First-principles data

When monoclinic Ta2Re4W in C2/m, #12 is calculated with vdW-DF-cx (remark: doubtful: it includes the strain energy of another functional's geometry), the energy of mixing from Ta2W5 and Ta2Re5 in the C2/m structure is -28.23 meV/atom.